First-principles data

DFT-r2SCAN gives Na3Nd5Se8 in R-3m a bulk modulus K of 52 GPa.